According to r²SCAN+rVV10, the (001) face of ordered Y3SiTe0.5Se1.5 (C2/m, #12) (outermost layer Y, subsurface Se) has a work function φ of 3.15 eV. According to r²SCAN, the (001) surface of Zn3In2O6 (P21/m) (ending in 3 O over 3 Zn) has an outward displacement of the outermost O atoms relative to the slab centre of 0.06 Å. According to r²SCAN, the (100) face of barium calcium cobalt nitride (BaCaCoN2) (C2/m, #12) (outermost layer N, subsurface Ba) (remark: The ionisation energy lies outside the usual range, so it may be wrong) has an unoccupied surface-state position below the conduction band edge of 0.20 eV and a mean of the two principal surface stresses (tension positive) of 0.6 N/m. According to r²SCAN, the (001) surface of LaMgRh (Pnma) (ending in La over Rh) has an outward displacement of the outermost La atoms relative to the slab centre of -0.10 Å. According to r²SCAN, the (010) face of C1 Li1 Na1 O3 (P1, #1) (outermost layer Na, subsurface Na and O, from the bulk band edges) has an electron affinity (EA) of -0.52 eV. According to HSE, interstitial O (O_i) in Pr2(HPO3)3·H2O (P2_1/c, #14) (remark: 4f levels left out) has a double acceptor level (-2/-1) above E_v of 3.98 eV and a double acceptor level (-2/-1) below E_c of 3.45 eV. According to HSE, a pair made of B-site Be and a B-on-N antisite (Be_B–B_N) in hexagonal BN (remark: B_N–Be_B(+1) may not be converged) has a magnetic moment (q = +1) of 0 Bohr magnetons. According to r²SCAN, a random substitutional alloy of LiNb0.125Ta0.875O3 (R3c, #161) has a mean separation between nearest-neighbor niobium and oxygen atoms of 2.00 Å and a mean separation between nearest-neighbor tantalum and oxygen atoms of 1.99 Å. According to r²SCAN with HSE06 band edges, a N-on-S antisite (N_S) in N2 S3 Y4 (Pnnm, #58) (Wyckoff position 2a (0, 0, 0)) has a number of unpaired electrons in the +3 charge state of 0.00, a number of unpaired electrons in the +2 charge state of 1, a number of unpaired electrons in the +1 charge state of 0.00 and a number of unpaired electrons in the -1 charge state of 0.00. At the r²SCAN level, the (101) surface of Sn3GeO5 (P21) (ending in Sn over Sn and 2 O) shows a surface energy per unit area of 0.17 J/m^2. At the r²SCAN+rVV10 level, O1 Se1 Sn1 Sr1 (Pnma, #62) shows a calculated 1L band gap of 2.43 eV, a calculated lowest single-layer direct bandgap of 2.77 eV and a calculated monolayer band gap with spin-orbit coupling of 2.40 eV. According to HSE, interstitial Al (Al_i) in lanthanum aluminum oxide (La3AlO6) (Cmc2_1, #36) has a transition level (+1/+3) above E_v of 4.22 eV and a transition level (+1/+3) below E_c of 1.58 eV.